Calculated properties

With MS2, we obtain for Fe4Ir [I4/m] a magnetization M of 2.1 μB per atom.